When the reaction MoO2Cl2 → MoO2Cl* + Cl* at a full inhibitor layer of butanal (bound by butanal → C4H7O* + H*; 3.8 per nm²), less one molecule per cell, on clean C54-TiSi2(001) (1.57 nm² cell, gas at 10 Pa) is calculated with transition-state theory on rev-vdW-DF2//r2SCAN+rVV10 (remark: not checked against measurements; an unconfirmed saddle; other bonds change too; the inhibitors move aside, over an unknown barrier; the slab has a lower form; with estimated vibrations), the base-10 logarithm of the reverse rate coefficient in s⁻¹ at 400 °C is 2.7.
We ran r2SCAN with HSE06 band edges on a Hf substitutional on Al (Hf_Al) in monoclinic Al7BN8 (Cm) (an ordered alloy, on the 4b site with 4 N neighbours at a mean 1.90 Å, in the growth that favours it most, with chemical potentials relative to the elements of -1.79 eV for Hf and -1.22 eV for Al) (remark: a lower state may be missing; the host itself is unstable; the chemical potentials are unsure; not checked against measurements) and found that its defect formation energy at the valence band maximum (q = +1) is -1.50 eV, its defect formation energy at the valence band maximum (q = 0) is 2.35 eV, its defect formation energy at the valence band maximum (q = -1) is 6.60 eV and its formation energy for EF in the middle of the band gap is 1.05 eV.
When the gas-phase reaction Lu(NEtMe)3 → Lu(NHMe)(NEtMe)2 + C2H4 is calculated with ωB97M-V//PBE0-D3(BJ) (remark: not checked against measurements), the reaction enthalpy ΔHr at T = 298 K is 83.7 kJ mol⁻¹, the Gibbs free energy of reaction at 298 K and 1 bar is 29 kJ mol⁻¹, the Gibbs free energy of reaction at 500 K and 1 bar is -9 kJ mol⁻¹ and the Gibbs free energy of reaction at 700 K and 1 bar is -47 kJ mol⁻¹.
We ran transition-state theory on r2SCAN+rVV10 on bis(cyclopentadienyl)cobalt adsorbed on H/O/TiN(111) with a full O layer on the next-layer N sites and an H:O ratio of 1:3, H sitting on O (0.93 nm² cell, gas at 10 Pa) (remark: not checked against measurements) and found that its log10 of the equilibrium fractional coverage of the molecular (non-dissociated) precursor state at 250 °C, ignoring its reactions is -5.7.
When bond scission in cyclo[C(CH(CH3)2)CH2CH2CH(CH3)CH2CH2]* that forms cyclo[C(CH(CH3)2)CH2CH2CH(CH3)CH2CH]* and an adatom of H on Ru(0001) is calculated with harmonic transition-state theory on r2SCAN+rVV10//rev-vdW-DF2 (remark: the same calculation in rev-vdW-DF2 missed its lab check on barriers), the 200 °C forward rate constant, log10(k/s⁻¹) is 7.5, the 300 °C forward rate constant, log10(k/s⁻¹) is 8.5, the 400 °C forward rate constant, log10(k/s⁻¹) is 9.2 and the lg(k_rev/s⁻¹) at 300 °C, site-normalised, unit coverages is -0.6.
We ran LAK + Boltzmann transport with a constant mean free path on hexagonal HfOsGe (P-62m) (r2SCAN structure) (remark: the same calculation in r2SCAN missed its lab check; a component's sign depends on the scattering that is assumed; so anisotropic that a polycrystal's value can lie far from the mean) and found that its low-field Hall coefficient R0 for H ∥ a at T = 295 K is -1.38 ×10⁻¹⁰ m³/C, its ordinary Hall coefficient R0 in the low-field limit (T = 295 K, H ∥ c, negative for electrons) is -21.5 ×10⁻¹⁰ m³/C and its direction-averaged ordinary low-field Hall coefficient RH at 295 K (negative for electrons) is -8.07 ×10⁻¹⁰ m³/C.
When Mo5SiB2 T2 phase (r2SCAN structure) is calculated with HSE06, the mean Fermi velocity vF is 5.45 ×10⁵ m/s.
When wurtzite GaN with B on 16.7% of the cation sites ((0001) film at +1% biaxial strain, one quasi-random Ga40B8N48 cell, uniform polarization reversal through the layered hexagonal structure) is calculated with r2SCAN+rVV10 (remark: not checked against measurements), the ΔEsw (switching barrier) is 394.3 meV per formula unit and the total energy change on polarization reversal with the dopant configuration frozen is 1.5 meV per formula unit.
We ran transition-state theory on RPBE//r2SCAN+rVV10 on the reaction BH* → B* + H* (decomposition of an adsorbed fragment; the group's H moves to a surface Ge atom that is three or more bonds from its site) bridging neighbouring atoms of two dimers in one row (Ge and Ge) on otherwise clean Si(001)-2×1, with its top layer of Ge (2.36 nm² cell) (remark: r2SCAN+rVV10 missed its lab check on barriers; a lower path may exist; a spin crossing wasn't calculated; a state with two lone dangling bonds may have a lower, spin-polarized form; the reference surface relaxed to a lower form; the surface rearranged as it relaxed) and found that its log k (base 10, s⁻¹), 400 °C is -4.1, its log k (base 10, s⁻¹), 600 °C is 0.0, its log k (base 10, s⁻¹), 800 °C is 2.5 and its log k (base 10, s⁻¹), 1000 °C is 4.3.
We ran RPBE ΔSCF on r2SCAN+rVV10 geometries on a C atom (bonded to 3 H and C; 2.7 Å above the adsorbate-free surface's top heavy atom) of intact adsorbed Ru(EtCp)2 on Ir(111), with a quarter layer of O in fcc hollows (2×2) (coverage 0.98 per nm²) (remark: its lab check passed, but had no case like this; partly dissociated, with a bond stretched by over 18%; the hole is probably overscreened in this small cell) and found that its C 1s binding energy (referenced to the Fermi level, calibrated to one measured line) is 284.71 eV.
When a P atom (bonded to 5 F) of gaseous phosphorus pentafluoride (PF5) (isolated molecule) is calculated with r2SCAN on r2SCAN+rVV10 geometries, the Bader charge on P in the ground state is 3.90 e and the QTAIM charge of P in the presence of the core hole, including the hole's charge is 3.83 e.
We ran HSE06 on r2SCAN geometries on an O atom (neighbours Ga at 1.81 Å (which has 3 O), Zn at 2.00 Å (4 O), Zn at 2.01 Å (4 O), Zn at 2.16 Å (4 O); 2.85 Å from the defect) at an O vacancy (charge +1; the missing O was bonded to 2 Ga and 1 Zn; nearest metals Ga at 1.6 Å, Zn at 1.8 Å, Ga at 2.1 Å, Zn at 3.4 Å and Zn at 3.4 Å) in amorphous Ga-Zn-O with Ga:Zn = 1:5 (remark: a learned potential made the glass; this form is never the stable one in HSE06) and found that its s-orbital spin population in the atom's PAW sphere is 0.003 electrons and its p-orbital spin population in the atom's PAW sphere is 0.061 electrons.
When an As–vacancy defect pair (As_Si–Vac_C) in 4H-SiC (P63mc) (on the hexagonal site of Si and the quasi-cubic site of C, net spin 1 μB at charge 0 and 0 μB at charge -1) is calculated with DD-r2SCAN (remark: such barriers missed their lab check, and real ones can be far lower), the classical activation energy for electron capture at charge 0, from the CC diagram is 0.18 eV, the activation barrier for capture of an electron at charge 0, Marcus model is 0.05 eV and the Marcus barrier height for hole trapping at the defect with charge -1 is 1.81 eV.
When the reaction SiCl4(g) → SiCl3* + Cl* (dissociative adsorption) at the two atoms of the upper terrace's last dimer (bare Si and bare Si) on otherwise H-terminated Si(001)-(2×1) with rebonded SB steps (4.73 nm² cell) is calculated with RPBE//r2SCAN+rVV10 (remark: not checked against measurements), the ΔE_ads before reaction (negative if bound) is 0.24 eV and the energy of the product relative to the separated reactants is -1.65 eV.
We ran r2SCAN+rVV10 on a single Mo adatom on two layers of pseudomorphic Mo on W(110) (remark: not checked against measurements; the added element's arrangement is assumed) and found that its adatom migration barrier for hopping in the most favourable direction is 0.615 eV.
We ran r2SCAN on an O atom (bonded to 1 In, 1 Ga and 2 Zn; 2.79 Å from the defect) at interstitial H (charge -1; as H on metal; nearest metals Zn at 1.7 Å, Zn at 1.7 Å, Zn at 2.4 Å, Zn at 2.5 Å and Zn at 3.0 Å) in a-InGaZnO4 model prepared by cooling at 270 K/ps (remark: not checked against measurements; a learned potential made the glass; usually not the lowest form at this charge; without the cell's charged background, about 0.2 eV higher per unit of positive charge; with the core hole its sign may differ) and found that its initial-state contribution to the O 1s binding energy shift from the average over O atoms in the defect-free film is 0.38 eV and its O 1s BE shift (initial state only, same atom, defective minus pristine) is 0.04 eV.
When an EtCp adlayer on Co/Si-terminated CoSi2(110) (1.62 nm² cell) is calculated with rev-vdW-DF2, the surface work function at 0.6 adsorbates/nm² is 4.53 eV, the average Bader charge per adsorbate at a coverage of 0.6 nm⁻² is -0.57 e, the surface work function at 1.2 adsorbates/nm² is 3.95 eV, the average Bader charge per adsorbate at a coverage of 1.2 nm⁻² is -1.15 e, the surface work function at 1.9 adsorbates/nm² is 3.67 eV and the average Bader charge per adsorbate at a coverage of 1.9 nm⁻² is -1.22 e.
We ran r2SCAN+rVV10 on wurtzite-type AlN with magnesium substituted on 12.5% and tin on 12.5% of the cation sites (stress-free, one quasi-random Al36Mg6Sn6N48 cell) and found that its effective coordination of N atoms is 3.8 and its average bond distance of N to its bonded neighbors is 1.924 angstrom.
We ran transition-state theory on r2SCAN on r2SCAN+rVV10 geometries on one NO molecule in SiO2 (amorphous, densified) (remark: not checked against measurements; the glass is a bond-switching model; the search can miss sites where the gas takes an electron or reacts; uncertain by an order of magnitude or more; a real film may be far more permeable; in some cells a lower path may be missing) and found that its log10 P (P in mol m⁻¹ s⁻¹ Pa⁻¹, dilute gas, 25 °C, median of 5 cells) is -47.0, its log10 P (P in mol m⁻¹ s⁻¹ Pa⁻¹, dilute gas, 200 °C, median of 5 cells) is -35.5, its log10 P (P in mol m⁻¹ s⁻¹ Pa⁻¹, dilute gas, 400 °C, median of 5 cells) is -29.5 and its log10 P (P in mol m⁻¹ s⁻¹ Pa⁻¹, dilute gas, 900 °C, median of 5 cells) is -23.5.
When a Cu substitutional on Ru (Cu_Ru) in cubic RuSi (Pm-3m) is calculated with RPBE (remark: not checked against measurements), the relative formation energy of Cu (most stable site = 0) under extreme Ru-rich conditions, at which a native defect forms at no energy cost is 1.47 eV, the relative formation energy of Cu (most stable site = 0) under extreme Si-rich conditions, at which a native defect forms at no energy cost is 0.00 eV and the ΔEf relative to the most stable Cu site (midpoint chemical potentials) is 0.23 eV.
When the gas-phase dissociative ionization e⁻ + Zr(MeCp)2 → Zr(MeCp)⁺ + MeCp + 2 e⁻ is calculated with B2GP-PLYP-D3(BJ)//ωB97X-D3(BJ) (remark: not checked against measurements), the minimum energy thermochemically required for the reaction at 0 K is 10.28 eV.
We ran r2SCAN on an O atom (bonded to 3 In; 2.48 Å from the defect) at an O vacancy holding two H (charge +2; as one H on metal and a hydroxyl; the missing O was bonded to 2 In and 2 Zn; nearest metals In at 2.0 Å, Zn at 2.1 Å, In at 2.7 Å, Zn at 3.3 Å and Zn at 3.4 Å) in amorphous In-Zn-O with In:Zn = 2:1 (remark: such values missed their lab check; a learned potential made the glass) and found that its ¹⁷O quadrupolar coupling constant C_Q is 4.52 MHz and its electric field gradient asymmetry parameter is 0.24.
When the gas-phase reaction Ti(CH3)2Cp2 → Ti(CH3)2Cp + Cp is calculated with r2SCAN-D4//PBE0-D3(BJ) (remark: not checked against measurements), the reaction enthalpy ΔrH at T = 298 K is 320.9 kJ mol⁻¹.
We ran TASK on an N dangling bond (backed by three Ga) with added H near the interface of Al2SiO5 on GaN(0001) (1.2 Å into the GaN from interface 2, the N face, (000-1), of GaN against Al2SiO5) (remark: one site in one model; shallow levels aren't counted; a lower structure may be missing) and found that its q(EF = E_VBM), GaN is 1 e and its favored charge state under n-type-limit conditions, EF = EC of GaN is 0.00 e.